Within LDA, SrScSn2Si2 in Amm2 (-1.5% biaxial strain in the (001) plane) (remark: doubtful) is found to have an energy relative to the unstrained cell of 3.629 meV/atom. Within r2SCAN, W2MoCrN4 in P-3m1, No. 164 (-2% strain applied along the [0001] axis) (remark: doubtful) is found to have an energy relative to the unstrained cell of 8.378 meV/atom and a uniaxial stress, positive in tension of -14.21 GPa. Within PBE+D3(BJ), SnGeO4 in Cmmm (+2% biaxial strain in the (001) plane) is found to have an energy relative to the unstrained cell of 8.096 meV/atom and a mean in-plane stress, positive in tension of 5.934 GPa. Al2PSb in R3m (-2% biaxial strain in the (0001) plane) was studied in PBEsol, where its energy relative to the unstrained cell equals 8.850 meV/atom and its mean in-plane stress, positive in tension equals -2.941 GPa. Within MACE-MPA-0+D3(BJ) (machine-learned potential), W2Mo2S7Se in P3m1, No. 156 (under biaxial strain of -1.5% in the (0001) plane, other dimensions fixed) is found to have an energy relative to the unstrained cell of 8.727 meV/atom and a mean in-plane stress, positive in tension of -5.386 GPa. In2CTe in R3m, No. 160 (-2% (0001) biaxial strain) was studied in PBE, where its energy relative to the unstrained cell equals 8.426 meV/atom and its mean in-plane stress, positive in tension equals -2.676 GPa. C14 HfAl2 in P63/mmc (+3% biaxial strain in the (0001) plane, other dimensions held) was studied in PBEsol, where its energy relative to the unstrained cell equals 27.42 meV/atom and its mean in-plane stress, positive in tension equals 8.138 GPa. Within PET-OMAD-S (machine-learned potential), TiCr3Al2C2 in P3m1 (+2.4% uniaxial strain along [11-20]) is found to have an energy relative to the unstrained cell of 4.961 meV/atom and a uniaxial stress, positive in tension of 5.761 GPa. CuAu-I GaAlAs2 (-1% (001) biaxial strain) was studied in PET-OMAD-S (machine-learned potential), where its energy relative to the unstrained cell equals 1.412 meV/atom and its mean in-plane stress, positive in tension equals -1.001 GPa. InGa2P3 in P3m1, No. 156 (-2.4% (11-20) biaxial strain) was studied in PET-OMAD-S (machine-learned potential), where its energy relative to the unstrained cell equals 11.63 meV/atom and its mean in-plane stress, positive in tension equals -3.614 GPa. Within GFN1-xTB (tight binding), Ga3AlO6 in R3, No. 146 (+1.5% [0001] uniaxial strain, lateral dimensions fixed) is found to have an energy relative to the unstrained cell of 1.535 meV/atom and a uniaxial stress, positive in tension of 3.115 GPa. Within r2SCAN+rVV10, SiO2 in P6422 (-2.4% biaxial strain in the (0001) plane) is found to have an energy relative to the unstrained cell of 7.685 meV/atom and a mean in-plane stress, positive in tension of -3.539 GPa.